Computed values

compound, symmetry, case, method, result
KCaBiI6, P312, +0.8% biaxial strain in the (0001) plane, PBEsol, ΔE vs. the undeformed cell 0.395 meV/atom; mean in-plane stress σ∥ (positive = tensile) 0.174 GPa
powellite (CaMoO₄), -, biaxially strained by +1% in the (001) plane, SCAN, ΔE vs. the undeformed cell 1.351 meV/atom; mean in-plane stress σ∥ (positive = tensile) 1.809 GPa
Sc₂GaAlN₄, I4̄, "ε_biax = +2.4% in the (001) plane, all other strains zero", MACE-MPA-0 (machine-learned potential), ΔE vs. the undeformed cell 12.22 meV/atom; mean in-plane stress σ∥ (positive = tensile) 5.949 GPa
MgCdSTe, R3m, biaxially strained by +1% in the (0001) plane, PBEsol, ΔE vs. the undeformed cell 1.373 meV/atom; mean in-plane stress σ∥ (positive = tensile) 0.804 GPa
rhombohedral LaAlO₃, R3̄c, biaxially strained by -4.5% in the (0001) plane, vdW-DF-cx, ΔE vs. the undeformed cell 67.44 meV/atom; mean in-plane stress σ∥ (positive = tensile) -23.96 GPa
Ba₂BeN₂, I4/mmm, under uniaxial strain of +1.5% in the [100] direction, r2SCAN, ΔE vs. the undeformed cell 1.221 meV/atom; uniaxial stress (tension positive) 1.273 GPa
HfPtSSe₃, P3m1, biaxially strained by +4.5% in the (0001) plane, optB88-vdW, ΔE vs. the undeformed cell 42.13 meV/atom; mean in-plane stress σ∥ (positive = tensile) 6.181 GPa
YbHgSn, P63mc, +2% biaxial strain in the (0001) plane, r2SCAN-L, ΔE vs. the undeformed cell 6.677 meV/atom; mean in-plane stress σ∥ (positive = tensile) 2.281 GPa
ordered Mg₀.₅Zn₀.₅Te, I4̄2d, "ε_biax = +1% in the (110) plane, all other strains zero", PBEsol, ΔE vs. the undeformed cell 1.810 meV/atom; mean in-plane stress σ∥ (positive = tensile) 0.930 GPa
CdLa₃O, Pm3̄m, under uniaxial strain of -1% in the [110] direction, PBEsol, ΔE vs. the undeformed cell 0.656 meV/atom; uniaxial stress (tension positive) -0.857 GPa
CdZn₃Se₂Te₂, Pm, biaxially strained by -2.4% in the (010) plane, PET-MAD-S 1.6 (machine-learned potential), ΔE vs. the undeformed cell 9.657 meV/atom; mean in-plane stress σ∥ (positive = tensile) -2.378 GPa
Mg2CdZnTe4, P-4m2, +3% biaxial strain in the (110) plane, LDA+U, ΔE vs. the undeformed cell 7.184 meV/atom; mean in-plane stress σ∥ (positive = tensile) 1.199 GPa
AgBiOSe, P4/nmm, biaxially strained by +1.5% in the (110) plane, SevenNet-l3i5+D3(BJ) (machine-learned potential), ΔE vs. the undeformed cell 3.326 meV/atom; mean in-plane stress σ∥ (positive = tensile) 1.870 GPa
ordered Mg₀.₅Cd₀.₅Te, R3m, "uniaxial ε_[0001] = -3%, ε⊥ = 0", r2SCAN, ΔE vs. the undeformed cell 6.619 meV/atom; uniaxial stress (tension positive) -1.968 GPa
InGa₃P₃As, Amm2, under uniaxial strain of +1% in the [001] direction, MACE-MPA-0+D3(BJ) (machine-learned potential), ΔE vs. the undeformed cell 0.509 meV/atom; uniaxial stress (tension positive) 0.725 GPa
orthorhombic Bi₂SiO₅, Cmc2₁, "ε_biax = -1.5% in the (100) plane, all other strains zero", PBEsol, ΔE vs. the undeformed cell 3.767 meV/atom; mean in-plane stress σ∥ (positive = tensile) -3.066 GPa